compound	symmetry	case	observed	method	result
Al2PAs	R3m	-	-	PW91	formation energy per atom -0.59 eV/atom
LuNi2B2C	I4/mmm	at 6 GPa	-	DFT-PBE	near-Fermi-level density of states (DOS, window half-width ≈ 0.2 eV) 0.482 states/eV per atom
InBSb2	R3m	at 4.5 GPa	-	optB88-vdW	volume per atom 25.3 Å³/atom
Ga4PAs3	Amm2	+3% equibiaxial strain in (001), other strain components zero	GaP0.25As0.75 (alloy, F-43m): electron mass 0.15 m_e (5.7e+18 carriers per cm³, 300 K, n-type, reflectivity and Faraday rotation)	DFT-r2SCAN	conduction-band effective mass 0.05 m_0